{"compound": "Ru", "space_group": "P6₃/mmc", "system": "ordered substitutional alloy with V occupying 1/16 of the Ru sites, electrically neutral P6̄m2 cell of Ru₁₅V, tensile test along [0001], fully relaxed apart from the imposed strain", "method": "r2SCAN", "remark": "not checked against measurements; earlier instabilities weren't tested; the pure host has one before its peak", "ideal tensile strength (first maximum of the true stress) [GPa]": 42.0, "engineering strain at the peak of the tensile stress–strain curve [%]": 10.5, "change in ideal tensile strength relative to the pure host [%]": -7.7}